First-principles data

At the r2SCAN+rVV10 level, WCl5 on an otherwise clean Ir(111) surface (molecularly adsorbed at 0.98 per nm²) shows a shortest W(adsorbate)-Ir(surface) bond length of 2.48 angstrom, a shortest Cl(adsorbate)-Ir(surface) bond length of 2.40 angstrom and a largest-magnitude change in W-Cl bond length on adsorption (signed) of 0.322 angstrom.